First-principles data

Task: estimate the r2SCAN+U result for Ti2RuO6 [P42/mnm].
Answer: enthalpy of formation -2.58 eV per atom

Q: What does HSE give for Ag₂ScAlSe₄ [No. 82]?
A: The calculated energy gap is 2.81 eV.

Q: What does r²SCAN give for KSiBO₄ [No. 173]?
A: The mass per unit volume is 2.89 g/cm3, the energy relative to the most stable decomposition products is 26 meV per atom and the cohesive energy is 6.01 eV per atom.

Task: estimate the r²SCAN result for Ra₃Er₄O₉ [No. 148].
Answer: V/N 17.0 Å3/atom

Q: What does r2SCAN0 give for K3AcBr6 [C2/m]?
A: The calculated Eg (direct) is 6.77 eV, the mass per unit volume is 3.25 g/cm3 and the energy relative to the most stable decomposition products is 71 meV per atom.

Task: estimate the r²SCAN result for PbGeTeO₆ [No. 149].
Answer: shear modulus μ 53 GPa and Young's modulus E 138 GPa

Q: What does DD-r2SCANH with spin-orbit coupling give for KSr2YSe4 [Cmmm]?
A: The calculated energy gap is 3.43 eV.

Task: estimate the r2SCAN+rVV10 result for MoSiN2S [P3m1].
Answer: mass per unit volume 4.90 g/cm3, energy relative to the most stable decomposition products 67 meV per atom and cohesive energy 5.73 eV per atom

Task: estimate the r2SCAN+rVV10 result for polonium(IV) iodide [No. 15].
Answer: V/N 42.9 Å3/atom

Q: What does r²SCAN give for Rb₂In₄O₇ [No. 162]?
A: The electron effective mass is 0.29 mₑ.

Q: What does GGA-PBE give for AgZnF₃ [No. 221]?
A: The calculated energy gap is 1.60 eV.

Q: What does HSE give for double perovskite Sr₂InOsO₆?
A: The calculated energy gap is 2.50 eV.

Q: What does r²SCAN give for Ni₂BeSi [No. 225]?
A: The mass per unit volume is 6.55 g/cm3, the energy relative to the most stable decomposition products is -26 meV per atom, the cohesive energy is 4.96 eV per atom and the density of states at the Fermi energy is 0.39 per eV per atom.

Q: What does PBEsol+DMFT at 600 K give for nickel(II) orthosilicate [No. 227] (double counting: following, kelvin: 600)?
A: The magnetic-ion character at the poorer band edge in DMFT, set to 0 if gapless or if a wide band determines the gap is 64 %.

Task: estimate the PBE0 result for ordered Rb₀.₅K₀.₅F₂ [No. 125].
Answer: V/N 18.4 Å3/atom

Task: estimate the r2SCAN+rVV10 result for LiCrTe₂ [No. 164].
Answer: V/N 23.1 Å3/atom

Task: estimate the r2SCAN+U result for BaLaCrO₄ [No. 107].
Answer: net spin moment 0.00 μB/atom

Task: estimate the HSE result for Li₄BrF₃ [No. 190].
Answer: calculated energy gap 6.66 eV

Task: estimate the r²SCAN result for W₈Os₂C₉ [No. 166].
Answer: net spin moment 0.00 μB/atom

Task: estimate the GGA-PBE result for half-Heusler titanium cobalt antimonide.
Answer: V/N 17.1 Å3/atom

Q: What does RPBE give for Ba2NiTaO6 [R-3m] (compare: mixture)?
A: The volume calculated with the RPBE functional is 14.77 Å3/atom, the ΔEf (RPBE) is -2.269 eV per atom and the maximum local magnetic moment (RPBE) is 1.62 μ_B.

Q: What does anisotropic Eliashberg theory in PBEsol give for CoCu2Be2 [I4/mmm]?
A: The superconducting critical temperature Tc (anisotropic Migdal–Eliashberg) is 0.0 K.

Q: What does GGA-PBE give for TiCo₄P [No. 160]?
A: The enthalpy of formation is -0.42 eV per atom.

Task: estimate the r²SCAN result for TlFe(SO₄)₂ [No. 148].
Answer: maximum on-site magnetic moment 3.99 μ_B, magnetic polarization J 0.00 T and energy gain of the FM state over the most stable alternative spin configuration -8 meV per magnetic atom